Calculated properties

According to HISS, oxygen interstitial close to the amorphous Al<sub>2</sub>O<sub>3</sub>/amorphous SiO<sub>2</sub> interface (5.5 Å into the amorphous SiO2 from interface 1, bonded to 2 Si at charge +1, bonded to 2 Si at charge -2) (remark: one site in one model; a metastable level in HSE06; includes a wider rearrangement of the stack; the defect moves or rebonds away from this site; not converged with the cell's size; its depth differs with its charge; the same calculation in HSE06 missed its lab check) has a transition level above valence band of amorphous Al2O3 (0/-1) of 3.27 eV and a transition level above valence band of amorphous Al2O3 (-1/-2) of 1.35 eV.